{"compound": "ZrAgGa", "space_group": "I4mm, no. 107", "method": "MACE-MPA-0 (machine-learned potential)", "polycrystalline shear modulus in the Voigt-Reuss-Hill approximation [GPa]": 37.63, "modulus of elasticity (Hill average) [GPa]": 100.4, "second-order elastic constant C11 [GPa]": 132.9, "second-order elastic constant C12 [GPa]": 85.17, "second-order elastic constant C13 [GPa]": 85.04, "second-order elastic constant C33 [GPa]": 134.2}
{"compound": "SrCa3S4", "space_group": "Cmmm", "method": "PET-MAD-S 1.6 (machine-learned potential)", "polycrystalline shear modulus in the Voigt-Reuss-Hill approximation [GPa]": 38.38, "modulus of elasticity (Hill average) [GPa]": 94.14, "Poisson's ratio (Hill)": 0.227, "polycrystalline longitudinal elastic wave velocity v_l [km s⁻¹]": 6.154, "polycrystalline transverse sound velocity [km s⁻¹]": 3.659, "Debye temperature derived from elastic moduli [K]": 416.2}
{"compound": "In₄NP₂As", "space_group": "Cm, no. 8", "method": "GFN1-xTB (tight binding)", "polycrystalline shear modulus in the Voigt-Reuss-Hill approximation [GPa]": 21.48, "modulus of elasticity (Hill average) [GPa]": 57.77, "Poisson's ratio (Hill)": 0.345, "estimated Vickers hardness (empirical correlation) [GPa]": 3.243, "polycrystalline longitudinal elastic wave velocity v_l [km s⁻¹]": 4.163, "polycrystalline transverse sound velocity [km s⁻¹]": 2.026}
{"compound": "HfSi₃CGe₃", "space_group": "R3m, no. 160", "method": "GFN1-xTB (tight binding)", "polycrystalline shear modulus in the Voigt-Reuss-Hill approximation [GPa]": 32.12, "modulus of elasticity (Hill average) [GPa]": 85.18, "second-order elastic constant C11 [GPa]": 141.3, "second-order elastic constant C12 [GPa]": 62.14, "second-order elastic constant C13 [GPa]": 46.40}
{"compound": "ordered ZnS₀.₈Te₀.₂", "space_group": "I-4m2, no. 119", "method": "Stillinger-Weber (force field)", "polycrystalline shear modulus in the Voigt-Reuss-Hill approximation [GPa]": 26.67, "modulus of elasticity (Hill average) [GPa]": 72.68, "second-order elastic constant C11 [GPa]": 159.7, "second-order elastic constant C12 [GPa]": 62.11, "second-order elastic constant C13 [GPa]": 67.73, "second-order elastic constant C33 [GPa]": 99.49}
{"compound": "V2Ru3Zn", "space_group": "P4/mmm", "method": "PET-OMAD-S (machine-learned potential)", "polycrystalline shear modulus in the Voigt-Reuss-Hill approximation [GPa]": 104.8, "modulus of elasticity (Hill average) [GPa]": 272.9, "second-order elastic constant C11 [GPa]": 378.4, "second-order elastic constant C12 [GPa]": 182.3, "second-order elastic constant C13 [GPa]": 158.6, "second-order elastic constant C33 [GPa]": 325.3}
{"compound": "LaPrPt₁₀", "space_group": "Immm, no. 71", "method": "PET-OMat-S (machine-learned potential)", "polycrystalline shear modulus in the Voigt-Reuss-Hill approximation [GPa]": 77.11, "modulus of elasticity (Hill average) [GPa]": 201.8, "largest normal-mode wavenumber at the simulation cell's Brillouin-zone center [1/cm]": 214.4, "excess enthalpy over a mechanical mixture of P6/mmm PrPt₅ and P6/mmm LaPt₅ [meV atom⁻¹]": 0.029, "Poisson's ratio (Hill)": 0.308, "polycrystalline longitudinal elastic wave velocity v_l [km s⁻¹]": 4.129}
{"compound": "MgCoGa", "space_group": "I4mm, no. 107", "method": "HSE06 hybrid DFT", "remark": "doubtful", "polycrystalline shear modulus in the Voigt-Reuss-Hill approximation [GPa]": 37.76, "modulus of elasticity (Hill average) [GPa]": 96.37, "second-order elastic constant C11 [GPa]": 100.7, "second-order elastic constant C12 [GPa]": 66.72, "second-order elastic constant C13 [GPa]": 57.74, "second-order elastic constant C33 [GPa]": 85.28}
{"compound": "Mn4Pd4BiSb3", "space_group": "P-43m", "method": "PET-OMat-S (machine-learned potential)", "polycrystalline shear modulus in the Voigt-Reuss-Hill approximation [GPa]": 30.12, "modulus of elasticity (Hill average) [GPa]": 81.36, "second-order elastic constant C11 [GPa]": 119.5, "second-order elastic constant C12 [GPa]": 76.26, "second-order elastic constant C44 [GPa]": 37.59, "Poisson's ratio (Hill)": 0.350}
{"compound": "TiPdAl", "space_group": "P-62m, no. 189", "method": "MACE-MPA-0 (machine-learned potential)", "polycrystalline shear modulus in the Voigt-Reuss-Hill approximation [GPa]": 48.28, "modulus of elasticity (Hill average) [GPa]": 128.8, "second-order elastic constant C11 [GPa]": 215.7, "second-order elastic constant C12 [GPa]": 113.2, "second-order elastic constant C13 [GPa]": 104.9, "second-order elastic constant C33 [GPa]": 132.4}
{"compound": "ordered Ta₂Si₀.₂₅Ge₀.₇₅", "space_group": "P422, no. 89", "method": "MACE-MPA-0 (machine-learned potential)", "polycrystalline shear modulus in the Voigt-Reuss-Hill approximation [GPa]": 89.01, "modulus of elasticity (Hill average) [GPa]": 238.0, "second-order elastic constant C11 [GPa]": 367.8, "second-order elastic constant C12 [GPa]": 200.7, "second-order elastic constant C13 [GPa]": 188.7, "second-order elastic constant C33 [GPa]": 307.9}
{"compound": "Cs₅CuO₂Te", "space_group": "P4/mmm, no. 123", "method": "GAM", "polycrystalline shear modulus in the Voigt-Reuss-Hill approximation [GPa]": 6.33, "modulus of elasticity (Hill average) [GPa]": 16.76, "second-order elastic constant C11 [GPa]": 26.94, "second-order elastic constant C12 [GPa]": 8.45, "second-order elastic constant C13 [GPa]": 12.08}
{"compound": "Cs2Li2Cd2Te3Se", "space_group": "C2", "method": "PET-OMat-S (machine-learned potential)", "polycrystalline shear modulus in the Voigt-Reuss-Hill approximation [GPa]": 9.22, "modulus of elasticity (Hill average) [GPa]": 23.58, "largest normal-mode wavenumber at the simulation cell's Brillouin-zone center [1/cm]": 283.5, "excess enthalpy over a mechanical mixture of I-4m2 CsLiCdTe₂ and I-4m2 CsLiCdSe₂ [meV atom⁻¹]": 4.989, "Poisson's ratio (Hill)": 0.278, "polycrystalline longitudinal elastic wave velocity v_l [km s⁻¹]": 2.522}
{"compound": "CoPt₈", "space_group": "I4/mmm, no. 139", "method": "PET-OMat-S (machine-learned potential)", "polycrystalline shear modulus in the Voigt-Reuss-Hill approximation [GPa]": 65.63, "modulus of elasticity (Hill average) [GPa]": 179.5, "second-order elastic constant C11 [GPa]": 325.2, "second-order elastic constant C12 [GPa]": 154.7, "second-order elastic constant C13 [GPa]": 197.7, "second-order elastic constant C33 [GPa]": 280.2}
{"compound": "LaNaOS", "space_group": "P4/nmm, no. 129", "method": "BEEF-vdW", "polycrystalline shear modulus in the Voigt-Reuss-Hill approximation [GPa]": 27.10, "modulus of elasticity (Hill average) [GPa]": 70.34, "second-order elastic constant C11 [GPa]": 122.9, "second-order elastic constant C12 [GPa]": 28.13, "second-order elastic constant C13 [GPa]": 33.22}
{"compound": "AgCuCdGeSe3S", "space_group": "P1", "method": "DFT (PBEsol)", "polycrystalline shear modulus in the Voigt-Reuss-Hill approximation [GPa]": 19.95, "modulus of elasticity (Hill average) [GPa]": 54.16, "largest normal-mode wavenumber at the simulation cell's Brillouin-zone center [1/cm]": 335.6, "excess enthalpy over a mechanical mixture of I-4 AgCuCdGeSe₄ and I-4 AgCuCdGeS₄ [meV atom⁻¹]": 1.845, "Poisson's ratio (Hill)": 0.357, "polycrystalline longitudinal elastic wave velocity v_l [km s⁻¹]": 4.005}